| Formula | Symmetry | Functional | Remark | Result |
|---|---|---|---|---|
| C20H10ClFN2O | P-1, no. 2 | r2SCAN+rVV10 shifted to the HSE06 gap | - | calculated blueshift of the absorption onset from the bandgap 0.00 eV; photon energy hν at the 10 per micron onset of direct absorption 2.48 eV; α at 589 nm (direct transitions only) 0.00 per μm; η_max of an ideal 0.5 μm thick solar cell (direct transitions only) 18.6 % |
| AcY2Na3S6 | C2/m, no. 12 | r2SCAN | - | minimum Y–S interatomic distance 2.77 Å; minimum Na–S interatomic distance 2.85 Å; minimum Ac–S interatomic distance 2.95 Å |
| InZrSc4 | Pmmm, no. 47 | r2SCAN | - | atomic volume 24 A^3/atom |
| NiCu3Se4 | P-43m, no. 215 | r2SCAN | - | 3d orbital population per Cu atom (occupied states) 9.6; copper 3d band centre (filled states only, Fermi level at zero) -2.56 eV; 3d orbital population per Ni atom (occupied states) 8.6; nickel 3d band centre (filled states only, Fermi level at zero) -2.29 eV; 4p orbital population per Se atom (occupied states) 4.7; selenium 4p band centre (filled states only, Fermi level at zero) -3.38 eV |
| Sn3Rh2Ca2 | C2/m, no. 12 | r2SCAN | metallic, and in good metals electrons carry most of the heat | Pugh's ductility index (B/G) 2.02; longitudinal sound velocity 4.39 km/s; transverse acoustic velocity 2.40 km/s; average speed of sound 2.67 km/s; Debye temperature 282 K; lower limit of lattice thermal conductivity 0.64 W m⁻¹ K⁻¹ |
| La3N2Se | Cmcm, no. 63 | r2SCAN | - | 4p orbital population per Se atom (occupied states) 4.6; selenium 4p band centre (filled states only, Fermi level at zero) -3.91 eV |
| SnPt3Rh4 | C2/m, no. 12 | r2SCAN | - | electric field gradient Vzz at Sn -4.17 ×10²¹ V/m²; EFG asymmetry parameter η at the Sn site 0.17 |
| MnPd3Al2 | P4/mmm | r2SCAN | - | orbital-resolved DOS at EF for Mn 3d (eV⁻¹ per Mn atom) 0.22; orbital-resolved DOS at EF for Pd 4d (eV⁻¹ per Pd atom) 0.20; orbital-resolved DOS at EF for Al 3p (eV⁻¹ per Al atom) 0.28 |
| AlCa2Si | Amm2, no. 38 | r2SCAN | - | atomic volume 26 A^3/atom |
| NiAuSe2 | P63/mmc | r2SCAN | - | CIELAB lightness 70; CIELAB a* -8; CIE b* 9; CIELAB chroma C* 12 |
| Ti3HfCN3 | Pm-3m, no. 221 | r2SCAN | - | plasma frequency ωp 6.41 eV; r.m.s. Fermi speed 6.66 ×10⁵ m/s; interconnect figure of merit ρλ 8.17 ×10⁻¹⁶ Ω m² |
| SnY2LaC | P4/mmm, no. 123 | r2SCAN | - | electric field gradient Vzz at La -32.7 ×10²¹ V/m²; EFG asymmetry parameter η at the La site 0.00; size of the La NMR quadrupolar coupling CQ 163 MHz; highest nuclear quadrupole resonance frequency of lanthanum 34.9 MHz; electric field gradient Vzz at Y -24.8 ×10²¹ V/m²; EFG asymmetry parameter η at the Y site 0.02 |